Computed values

DFT-PBE run on HfSeTe, 2D slab (remark: doubtful: the gap is so narrow that the bands may be crossed or inverted) finished: calculated lowest direct band-gap energy E_dir = 0.793 eV
DFT (LDA) run on GaB5N4P2 (space group P3m1) finished: mean atomic volume = 10.4 A^3/atom